Computed values

[HSE06] Br5ClFr2Nb (I4mm): computed minimum direct energy gap = 1.51 eV
[HSE06] Li8PbO6 (R-3): computed minimum direct energy gap = 4.21 eV, computed band gap with SOC = 4.10 eV, computed direct gap Eg,dir with spin-orbit coupling included = 4.22 eV